Computed values

clean Co(0001), surface Co atom (bonded to 9 Co, and to Hf of the adsorbate; 0.2 Å below the adsorbate-free surface's top heavy atom) beside intact adsorbed HfCl4, adsorbate coverage of 1.19 per nm² by PBEsol ΔSCF on r2SCAN+rVV10 geometries (remark: its lab check passed, but had no case like this; about the mean of a spin-split line) -> ΔBE(Co 2p3/2) vs. the substrate peak 0.05 eV
clean Ru(0001), Co atom (bonded to 7 C, and to 2 Ru of the surface) of intact adsorbed CoCp(CO)2, adsorbate coverage of 0.99 per nm² by PBEsol ΔSCF on r2SCAN+rVV10 geometries (remark: not checked against measurements; at best metastable, as a reacted form is lower; less sure for a transition metal in a compound) -> core-level Co 2p3/2 binding-energy shift (relative to Co bonded to 7 C in gaseous CoCp(CO)2, after adding the adsorbate-free surface's work function) -2.14 eV
Ir(111), with a quarter layer of O in fcc hollows (2×2), Co atom (bonded to H, 5 C and Co) of intact adsorbed dicobalt hexacarbonyl tert-butylacetylene, coverage 0.98 per nm² by r2SCAN ΔSCF on r2SCAN+rVV10 geometries (remark: not checked against measurements; at best metastable, as a reacted form is lower; less sure for a transition metal in a compound) -> core-level Co 2p3/2 binding-energy shift (relative to Co bonded to 5 C and Co in gaseous CCTBA, after adding the adsorbate-free surface's work function) -0.78 eV, initial-state part of the Co 2p3/2 shift (relative to Co bonded to 5 C and Co in gaseous CCTBA, after adding the adsorbate-free surface's work function) 1.40 eV, final-state (screening) part of the Co 2p3/2 shift (relative to Co bonded to 5 C and Co in gaseous CCTBA, after adding the adsorbate-free surface's work function) -2.18 eV
bare CoSi2(111), ending in a Si-Co-Si trilayer, surface Co atom (bonded to 7 Si, and to Al of the adsorbate; 0.5 Å below the adsorbate-free surface's top heavy atom) beside reacted AlH3(NMe3) (split into C3H11AlN (on Co and Si) and H (on Co)), coverage 0.91 per nm² by PBEsol ΔSCF on r2SCAN+rVV10 geometries (remark: its lab check passed, but had no case like this; other products may be lower) -> ΔBE(Co 2p3/2) vs. the substrate peak 0.08 eV
bare amorphous InGaZnO4, Co atom (bonded to 7 C, and to Ga of the surface) of intact adsorbed CoCp(CO)2, coverage 0.86 per nm² by HSE06 ΔSCF on r2SCAN+rVV10 geometries (remark: not checked against measurements; one small patch, and a learned potential made the glass; a bond of the surface opens; less sure for a transition metal in a compound) -> core-level Co 2p3/2 binding-energy shift (relative to Co bonded to 7 C in gaseous CoCp(CO)2) 0.20 eV